First-principles data

We ran PBEsol on Ga2B3P5 [Imm2] (+1.2% uniaxial strain along [001]) and found that its theoretical electronic band gap is 0.18 eV.

We ran PBEsol on WMoGeSi3 [Amm2] and found that its near-Fermi-level density of states (DOS, window half-width ≈ 0.2 eV) is 0.102 states/eV per atom.

When Sn3Ge3Se3TeS2 [Amm2] (at 1.5 GPa) is calculated with CHGNet 0.3.0 (machine-learned potential) (remark: doubtful: it relaxed to a cell whose proportions differ from the given one's by over 8%), the mean atomic volume is 25.2 Å³/atom.

We ran PBEsol on Al4PAs2Sb [P3m1] and found that its mass density is 3.586 g cm⁻³, its mean NN distance is 2.457 Å, its lattice parameter along the a axis is 4.053 Å, its c is 13.36 Å and its mean distance d_avg of the 4 nearest atoms from the Al site is 2.492 Å.